With DFT (r2SCAN), we obtain for SSeSr (space group Cmme) (2 + 2 superlattice) an effective mass of electrons of 0.79 m_e.
Calculations on Mo2W2S4Se3Te (space group Pm) (2 + 2 superlattice) with rev-vdW-DF2 yield an effective mass of electrons of 0.69 m_e.